Simulation summary

wurtzite gallium(III) nitride, Li–In complex (Li_Ga–In_Ga), charge -2, Cs symmetry, local vibrational mode: the 8th highest of 9, in a phonon gap / r2SCAN / mode kinetic energy fraction on the defect Li 0.30 / fraction of the mode's kinetic energy on one N atom 1.99 Å from the defect Li atom 0.24 / fraction of the mode's kinetic energy on one N atom 2.03 Å from the defect Li atom 0.14 / squared amplitude of the normalized mass-weighted eigenvector on an In atom close to the defect 0.03 / tilt of the defect Li atom's oscillation direction away from the c-axis 88 degrees
C-type yttria, Si–F complex (Si_Y–F_O), charge -1, C1 symmetry, local vibrational mode: the 2nd highest of 2, mainly a stretch of O-Si / r2SCAN / fraction of the mode's kinetic energy on one O atom 1.72 Å from the defect Si atom 0.63 / mode kinetic energy fraction on the defect Si 0.26 / fraction of the mode's kinetic energy on one O atom 1.71 Å from the defect Si atom 0.02 / angle between ⟨110⟩ and the displacement of the defect Si atom 19 degrees